{"formula": "GaP", "sg": "Pa3̄", "xc": "DFT-PBE", "G_VRH [GPa]": 54.46, "aggregate Young's modulus Y (VRH) [GPa]": 130.4, "C11 [GPa]": 143.6, "C12 [GPa]": 35.79, "C44 [GPa]": 54.84, "experiment": "GaP (F-43m): shear modulus = 56 GPa (polycrystal, 298 K); GaP (zincblende, F-43m): Young's modulus = 142.9 GPa (isotropic polycrystal average)"}
{"formula": "RbInTi₂O₆", "sg": "I4̄2m", "case": "pressure: 4 GPa", "xc": "DFT-PBE", "electron effective mass m* [m_0]": 0.47}
{"formula": "NbSSe", "sg": "P6₃mc", "xc": "DFT (LDA)", "density of states N(E) averaged over approximately EF ± 0.2 eV [states/eV per atom]": 0.896}
{"formula": "Ta₂O₅", "sg": "Pbam", "xc": "DFT-PBE", "remark": "doubtful: it includes the strain energy of another functional's geometry", "energy relative to the C2/m phase [meV per atom]": -29.87}
{"formula": "γ-InSe", "case": "(0001) biaxial strain, ε∥ = +1%, ε⊥ = 0", "xc": "PBE+D3(BJ)", "lowest q = 0 optical phonon frequency ν_opt (minus sign if imaginary) [1/cm]": 39.16}
{"formula": "Mg2ZnO3", "sg": "P-3m1", "case": "-0.75% biaxial strain in the (0001) plane", "xc": "rigid-ion Morse (force field)", "atomic volume [Å³/atom]": 9.3}
{"formula": "HfMoN2", "sg": "P4/mmm", "xc": "DFT-PBEsol", "bulk modulus B [GPa]": 320}
{"formula": "Hf₂TiNbN₄", "sg": "Pmn2₁", "case": "(001) biaxial strain, ε∥ = +2%, ε⊥ = 0", "xc": "rSCAN", "density of states N(E) averaged over approximately EF ± 0.4 eV [states/eV per atom]": 0.361, "E_strained − E_unstrained [meV per atom]": 17.97, "avg. in-plane stress (+ = tension) [GPa]": 13.24}
{"formula": "LiAsF₆", "sg": "R3̄", "case": "under biaxial strain of -0.8% in the (0001) plane", "xc": "DFT-PBEsol", "calculated smallest direct gap [eV]": 5.038}
{"formula": "TiZrTaSe₆", "case": "free-standing 2D crystal", "xc": "DFT (LDA)", "remark": "doubtful", "density of states N(E) averaged over approximately EF ± 0.2 eV [states/eV per atom]": 0.475}
{"formula": "SrB₆", "sg": "Pm3̄m", "case": "uniaxial strain ε = -1.6% along [110]", "xc": "vdW-DF-C09", "lowest q = 0 optical phonon frequency ν_opt (minus sign if imaginary) [1/cm]": 162.7}
{"formula": "CdZnW₂O₈", "sg": "P2", "case": "under biaxial strain of -1.5% in the (100) plane", "xc": "DFT-PBEsol", "distance from oxygen to the furthest atom in its first coordination sphere [angstrom]": 2.426, "out-of-plane strain normal to (100) [%]": 1.618}